We ran PET-OMat-S (machine-learned potential) on ZrPdTe2S2 [P2/m] and found that its polycrystalline shear modulus in the Voigt-Reuss-Hill approximation is 19.13 GPa, its Hill-averaged Young's modulus is 48.42 GPa, its Voigt-Reuss-Hill Poisson ratio ν_VRH is 0.266, its longitudinal sound velocity vl (polycrystalline) is 3.187 km s⁻¹, its transverse wave speed cT in a polycrystalline solid is 1.800 km s⁻¹ and its Debye temperature ΘD from the average sound velocity is 206.0 K.
When Sc2YN3 [I4/mmm] is calculated with PET-OMat-S (machine-learned potential), the lowest zone-center optical phonon frequency (negative if imaginary) is 110.0 cm^-1.
When hafnium monosulfide [P6_3mc] is calculated with DFT (LDA), the relative total energy (P-6m2 phase taken as zero) is 626.1 meV atom⁻¹.
When paraelectric hexagonal YMnO3 [P63/mmc] (+2% biaxial strain in the (10-10) plane, other dimensions held) is calculated with PET-OMat-S (machine-learned potential), the strain energy is 10.84 meV atom⁻¹ and the avg. in-plane stress (+ = tension) is 6.434 GPa.
When Cu2NiSe3 [P-6m2] is calculated with DFT (r2SCAN), the electronic density of states near the Fermi level (within about 0.4 eV) is 0.580 states/eV per atom, the DOS spin polarization near EF is -40.34 % and the largest on-site spin moment is 0.844 Bohr magnetons.
When Pb2BiTaO6 [P4/mmm] (at 6 GPa) is calculated with revTPSS, the electronic density of states near the Fermi level (within about 0.2 eV) is 0.189 states/eV per atom.
When Co2PdRuSi8 [P4/mmm] is calculated with LAK, the electronic density of states near the Fermi level (within about 0.4 eV) is 0.300 states/eV per atom.
We ran SevenNet-0 (machine-learned potential) on B2CNi2Pr [I4/mmm] ((110) plane strained biaxially by +2.4%) and found that its mean atomic volume is 11.9 Å³ per atom.
We ran DFT-PBEsol on thorium(IV) oxide [Fm-3m] ((001) plane strained biaxially by +2%) and found that its theoretical electronic band gap is 4.31 eV. When unstrained ThO2 (Fm-3m) is measured, the band gap is 5.5 eV (approximate).
We ran DFT (r2SCAN) on Al6TaTi [Cmmm] and found that its unit-cell parameter a is 5.409 Å, its cell length b is 8.549 Å, its c is 5.408 Å, its ρ is 5.189 g cm⁻³ and its ⟨dNN⟩ is 2.700 Å.
When HfReS2Se2 [P3m1] ((0001) plane strained biaxially by -1.5%) is calculated with rev-vdW-DF2, the mean atomic volume is 20.5 Å³ per atom.
We ran DFT-PBEsol on trigonal tellurium (uniaxial strain ε = +0.8% along [11-20]) and found that its strain energy is 0.118 meV atom⁻¹ and its uniaxial stress σ (positive in tension) is 0.243 GPa.